At the r2SCAN level, a Ti5HfMg4O16(10-1) slab [Cm] shows a surface energy per unit area of 1.17 J m⁻².
At the r2SCAN+rVV10 level, a CuLaSe2(011) slab [P2_1/c] shows a surface energy per unit area of 0.63 J m⁻².
At the r2SCAN level, a Cd2Ag3Ba3(010) slab [Cmcm] shows a surface energy per unit area of 0.39 J m⁻².
At the PBEsol level, a ZrNdSb(001) slab [I4/mmm] shows a surface energy per unit area of 0.82 J m⁻².
According to r2SCAN, a RuCdTe4(100) slab [P2/m] (remark: perhaps lowered by a distortion) has a surface energy per unit area of 0.21 J m⁻².
According to r2SCAN+U, a Ga2Mn3Si3O12 garnet(100) slab (remark: may be polar) has a surface energy per unit area of 1.53 J m⁻².
At the r2SCAN level, an AgYTe2(001) slab [P-42_1m] shows a surface energy per unit area of 0.37 J m⁻².
According to LDA, a C40 niobium disilicide(11-22) slab has a surface energy per unit area of 2.47 J m⁻².